PBEsol gives the Σ99 (771)[1-10] symmetric tilt grain boundary in fcc Cu (laterally clamped tension normal to the boundary at 0 K, bicrystal with 66 sites, least width 2.5 Å, boundary spacing 12 Å, 450 eV energy cutoff, clean bicrystal length as gauge length, tension counted positive) (remark: a lower structure of the boundary exists; a rearranged structure's, as it has already given way in part) a normal stress (at 9% strain) of 9.4 GPa, a normal stress (at 12% strain) of 13.8 GPa, a normal stress (at 15% strain) of 17.6 GPa, a normal stress (at 18% strain) of 20.5 GPa, a normal stress (at 21% strain) of 22.5 GPa and a normal stress (at 21.75% strain) of 22.9 GPa.